DFT results

Bi2InGaO6 [P-6m2] was studied in MACE-MPA-0 (machine-learned potential), where its Voigt–Reuss–Hill shear modulus equals 44.75 GPa, its E_VRH equals 120.8 GPa, its elastic constant C11 equals 174.7 GPa, its elastic constant C12 equals 110.3 GPa, its elastic constant C13 equals 113.1 GPa and its elastic constant C33 equals 188.1 GPa.
lanthanum cobalt manganite [Fm-3m] was studied in PET-OMat-S (machine-learned potential), where its Voigt–Reuss–Hill shear modulus equals 80.09 GPa, its E_VRH equals 205.7 GPa, its elastic constant C11 equals 256.0 GPa, its elastic constant C12 equals 110.3 GPa and its elastic constant C44 equals 85.35 GPa.
Within MACE-MPA-0 (machine-learned potential), Mg2TiZrO6 [R3] is found to have a Voigt–Reuss–Hill shear modulus of 75.37 GPa, an E_VRH of 192.8 GPa, an elastic constant C11 of 282.5 GPa, an elastic constant C12 of 123.5 GPa, an elastic constant C13 of 75.58 GPa and an elastic constant C33 of 219.3 GPa.
Hg2Cd4Se3Te3 [P3m1] was studied in r2SCAN+D3(BJ) (remark: doubtful), where its Voigt–Reuss–Hill shear modulus equals 11.90 GPa, its E_VRH equals 32.90 GPa, its elastic constant C11 equals 62.20 GPa, its elastic constant C12 equals 43.21 GPa, its elastic constant C13 equals 33.35 GPa and its elastic constant C33 equals 76.08 GPa.
Ta3As5 [Pmmm] was studied in PET-OMat-S (machine-learned potential), where its Voigt–Reuss–Hill shear modulus equals 52.25 GPa, its E_VRH equals 139.2 GPa, its ν (Hill average) equals 0.332, its polycrystalline longitudinal sound velocity equals 4.333 km s⁻¹, its transverse sound velocity vt of the polycrystalline aggregate equals 2.173 km s⁻¹ and its θD from elastic constants equals 281.1 K.
rocksalt indium nitride was studied in PBEsol, where its Voigt–Reuss–Hill shear modulus equals 104.8 GPa, its E_VRH equals 263.2 GPa, its elastic constant C11 equals 286.8 GPa, its elastic constant C12 equals 126.1 GPa, its elastic constant C44 equals 125.1 GPa and its DOS within ~0.2 eV of EF equals 0.009 states/eV per atom.
Within SevenNet-l3i5 (machine-learned potential), NiZn2O3 [Cm] (remark: not the ground state) is found to have a Voigt–Reuss–Hill shear modulus of 14.57 GPa, an E_VRH of 41.80 GPa, an ω_max(Γ) of the simulation cell of 454.3 cm⁻¹, a ν (Hill average) of 0.435, a polycrystalline longitudinal sound velocity of 4.891 km s⁻¹ and a transverse sound velocity vt of the polycrystalline aggregate of 1.659 km s⁻¹.
LaYNb2O8 [C2] was studied in MACE-MPA-0 (machine-learned potential), where its Voigt–Reuss–Hill shear modulus equals 47.63 GPa, its E_VRH equals 126.2 GPa, its ν (Hill average) equals 0.325, its polycrystalline longitudinal sound velocity equals 5.774 km s⁻¹, its transverse sound velocity vt of the polycrystalline aggregate equals 2.938 km s⁻¹ and its θD from elastic constants equals 410.8 K.